1. clean W(110), surface W atom (bonded to 10 W, and to Cl of the adsorbate; level with the adsorbate-free surface's top heavy atom; one of 4 alike) beside the adsorbed product of the step WCl4* → WCl3* + Cl* (earlier: WCl5 dissociates at its bond to Cl), surface coverage 0.88 nm⁻²: PBEsol ΔSCF on r2SCAN+rVV10 geometries (remark: its lab check passed, but had no case like this; the product may have lower forms) core-level W 4f7/2 binding energy (from the Fermi level, calibrated to one measured line) 31.23 eV, core-level W 4f7/2 binding-energy shift (relative to the substrate's own line) -0.16 eV